Compound, Symmetry, Functional, Remark, Formation energy [eV/atom]
trigonal ordered Cs0.5K0.5SnAs, P3m1, r²SCAN, -, -0.49
orthorhombic ordered LiIn0.5Ga0.5SeTe, Aem2, GGA-PBEsol, -, -0.67
tetragonal ordered Hf0.5Zr0.25Ti0.25O2, P-42m, r²SCAN, -, -3.72
YTiPt2, P4/mmm, r²SCAN, -, -1.08
rhombohedral vanadium gallium oxide VGaO2, R-3m, mBEEF, doubtful: it includes the strain energy of another functional's geometry, -1.83
KCdCoF6, Imma, PBE+U, -, -2.52
cubic intermetallic Ti6NiPt, Pm-3, GGA-PBEsol, -, -0.44
BaGd2Se3, P-3m1, r²SCAN, not the ground state, -2.11
Ba3As2P, P-62m, PET-OMat-S+D3(BJ) (machine-learned potential), -, -1.03
TiP2O6F2, P-3m1, r²SCAN+D3(BJ), -, -2.85
orthorhombic MgIrRuCoC, Pmmm, r²SCAN+rVV10, -, 0.01
cubic Cs3SO4F, P-43m, PBEsol+D3, -, -2.19
Au5Al3, P4/mmm, MACE-MPA-0 (machine-learned potential), -, -0.31
trigonal SnMo3S2Se4Te2, P3m1, HSE06+D3(BJ), doubtful: it includes the strain energy of another functional's geometry, -0.56
triclinic MnTe5F, P-1, SCAN+rVV10, doubtful: it includes the strain energy of another functional's geometry, -0.55
tetragonal intermetallic TiMnIrCu, P42/mmc, r²SCAN+rVV10, doubtful, -0.46
cubic ordered W0.0625Mo0.9375, Pm-3m, HSE, -, 0.00
tetragonal AgAuZnSiSe4, I-4, MS2, doubtful: it includes the strain energy of another functional's geometry, -0.20
orthorhombic intermetallic HfScRu, Pmmm, r²SCAN, -, -0.48
Ni2Sn3, P-3m1, HSE, doubtful: it includes the strain energy of another functional's geometry, -0.09
monoclinic zinc platinum bismuth oxide ZnPtBi2O8, P2/m, r²SCAN, doubtful: it includes the strain energy of another functional's geometry, -0.95
Bi5As4Te, Immm, SCAN, doubtful: it includes the strain energy of another functional's geometry, 0.07
rhombohedral molybdenum titanium niobium nitride MoTi2NbN4, R3m, SevenNet-0 (machine-learned potential), -, -1.18
rhombohedral intermetallic CoPdSn6, R-3, GGA-PBEsol, -, -0.11
orthorhombic Sc3CuZn2CdSi2, Amm2, r²SCAN, -, -0.57
MoW3Te8, Cc, MACE-MPA-0 (machine-learned potential), doubtful: it includes the strain energy of another functional's geometry, -0.17
rhombohedral ordered Sn2.5Ge1.5C, R3m, GAM, doubtful: it includes the strain energy of another functional's geometry, 0.69
orthorhombic Cs2Tl2NiPdSe4, Pmm2, HSE, -, -0.71
BaPbGe2O6, Fm-3m, HSE, -, -1.77
orthorhombic intermetallic Ca4Pd4AlCd, Pmmm, r²SCAN, -, -0.72
rhombohedral intermetallic Ag5NiSn2, R3m, LDA, doubtful: it includes the strain energy of another functional's geometry, 0.04
triclinic ZnGa2SSe3, P1, HSE, -, -0.79